According to r2SCAN meta-GGA, TiNbCN (I-4m2) (remark: doubtful: it includes the strain energy of another functional's geometry) has an E_mix (ref. TiNbN2 and TiNbC2, both P4/mmm) of -40.80 meV atom⁻¹.